First-principles data

compound & theory & remark & result & lab value \\
\hline
tetragonal CuGaTe2(110) deposited on cubic CdSe(110) & r²SCAN+rVV10 & - & work of separation 0.932 J/m²; shortest distance across 2.40 Å; interface dipole -0.108 eV & - \\
trigonal Ni2In3(0001) deposited on cubic GaP(111)B & r²SCAN+rVV10 & this method failed a lab check: work of separation & work of separation 1.72 J/m² & - \\
InGaAs (In content 43.75%)/In0.4375Al0.5Ga0.0625As0.6875P0.3125 heterostructure, coherently strained to (001)-oriented In0.375Al0.625As & HSE06+SOC & - & electron barrier from the first layer into the second 0.628 eV; hole barrier from the first layer into the second 0.384 eV; calculated first layer's gap 0.719 eV; calculated second layer's gap 1.73 eV & - \\
P63mc AlN(10-10) on P4/nmm BaHBr(001) & r²SCAN+rVV10 & - & work of separation 0.440 J/m²; shortest distance across 2.57 Å; interface dipole 0.468 eV & - \\
monoclinic SrBiO3(010)/cubic CaS(100) heterojunction & r²SCAN+rVV10 with HSE06 band edges & - & valence offset (film less substrate) 0.116 eV; conduction offset (film less substrate) -2.19 eV & - \\
P4mm BaTiO3(100) on Pca21 PtGeSe(100) & r²SCAN+rVV10 & - & shortest distance across 1.80 Å & - \\
Ga/ZnS(001) Schottky contact & r²SCAN & - & interface energy 0.405 J/m² & - \\
MgO(110) covered by Pd(111) & r²SCAN+rVV10 & this method failed a lab check: a work of adhesion's change between two substrates & work of separation 2.08 J/m²; work of adhesion (at most twice the metal's surface energy) 2.08 J/m²; contact angle 84.3 degrees & Pd on MgO: work of adhesion = 1.11 J/m² ((100) face, solid metal particles, ultrahigh vacuum, HRTEM particle shape) \\